Calculated properties

Compound	Case	Functional	Remark	Harmonic wavenumber [cm-1]	Harmonic wavenumber with D in place of H [cm-1]
hydroxylated α-cristobalite SiO2(101) (single silanols, 4.9 OH/nm²)	band of the O-H stretch of hydrogen-bonded OH bonded to Hf and Si (one mode per cell) at the reacting site before the step O-HfI3* + H2S → O-HfI2(SH)* + HI (earlier: HfI4 binds at O-H and loses I as HI), 1.6 nm² supercell	r2SCAN+rVV10	such values missed their lab check in r2SCAN+rVV10	3491	2543